Computed values

[DFT (r2SCAN)] amorphous InGaZnO4 with a low mass density of 5.53 g cm⁻³, O atom (bonded to 1 In, 1 Ga and 2 Zn at 1.84 to 2.18 Å), melt-quench model no. 6, without defects (remark: such values missed their lab check; a learned potential made the glass): ¹⁷O quadrupolar coupling constant C_Q = -3.21 MHz, quadrupolar asymmetry parameter η_Q = 0.67